First-principles data

Crystal	System	Functional	Remark	Result
gaseous Cu(acac)(CNMe)	name: (acetylacetonato)(methyl isocyanide)copper	ωB97M-V//ωB97X-D3(BJ)	-	cation relaxation energy (E_relaxed − E_neutral geometry) -0.53 eV
gaseous RuO4	name: ruthenium tetroxide	ωB97M-V//ωB97X-D3(BJ)	spin-contaminated	cation relaxation energy (E_relaxed − E_neutral geometry) -0.40 eV
gaseous YF2	name: yttrium difluoride	ωB97M-V//ωB97X-D3(BJ)	-	cation relaxation energy (E_relaxed − E_neutral geometry) -0.10 eV; anion energy change on optimisation from the neutral molecule's geometry -0.03 eV
gaseous HfCp2(OMe)	name: bis(cyclopentadienyl)(methoxo)hafnium	ωB97M-V//ωB97X-D3(BJ)	-	cation relaxation energy (E_relaxed − E_neutral geometry) -0.10 eV
gaseous Si(CH2SiMe3)Cl3	name: trichloro(trimethylsilylmethyl)silane	ωB97M-V//ωB97X-D3(BJ)	-	cation relaxation energy (E_relaxed − E_neutral geometry) -0.97 eV
gaseous MoPhF5	name: pentafluoro(phenyl)molybdenum	ωB97M-V//ωB97X-D3(BJ)	-	cation relaxation energy (E_rearranged − E_neutral geometry) -1.90 eV; anion energy change on optimisation from the neutral molecule's geometry -0.51 eV
gaseous SiCl4(PMe3)	name: tetrachloro(trimethylphosphine)silicon	ωB97M-V//ωB97X-D3(BJ)	-	change in cation energy upon optimization from the neutral structure to loosely bound fragments -1.80 eV
gaseous SiCl(NCO)	name: chloro(isocyanato)silicon	ωB97M-V//ωB97X-D3(BJ)	-	cation relaxation energy (E_relaxed − E_neutral geometry) -0.50 eV; anion energy change on optimisation from the neutral molecule's geometry -0.28 eV
gaseous VCl	name: vanadium monochloride	ωB97M-V//ωB97X-D3(BJ)	not a one-electron transition, so may not be a spectrum's first strong band	cation relaxation energy (E_relaxed − E_neutral geometry) -0.09 eV
gaseous SiBrI2	name: bromodiiodosilyl radical	ωB97M-V//ωB97X-D3(BJ)	-	cation relaxation energy (E_relaxed − E_neutral geometry) -0.95 eV; anion energy change on optimisation from the neutral molecule's geometry -0.93 eV
gaseous GeCl2(OtBu)	name: (tert-butoxo)dichlorogermanium	ωB97M-V//ωB97X-D3(BJ)	the ion is at best metastable	cation relaxation energy (E_relaxed − E_neutral geometry) -1.21 eV
gaseous Ta(NtBu)(OH)	name: (tert-butylimido)(hydroxo)tantalum	ωB97M-V//ωB97X-D3(BJ)	spin-contaminated	cation relaxation energy (E_relaxed − E_neutral geometry) -0.13 eV; anion energy change on optimisation from the neutral molecule's geometry -0.30 eV
gaseous MnBr(CO)5	name: bromopentacarbonylmanganese	ωB97M-V//ωB97X-D3(BJ)	a ground state's spin is unsure	cation relaxation energy (E_relaxed − E_neutral geometry) -0.42 eV
gaseous ClCN	name: cyanogen chloride	ωB97M-V//ωB97X-D3(BJ)	-	cation relaxation energy (E_relaxed − E_neutral geometry) -0.20 eV
gaseous BH3(OMe2)	name: (dimethyl ether)trihydridoboron	ωB97M-V//ωB97X-D3(BJ)	-	cation relaxation energy (E_relaxed − E_neutral geometry) -1.48 eV
gaseous ReOCl	name: chlorooxorhenium	ωB97M-V//ωB97X-D3(BJ)	-	cation relaxation energy (E_relaxed − E_neutral geometry) -0.04 eV; anion energy change on optimisation from the neutral molecule's geometry -0.26 eV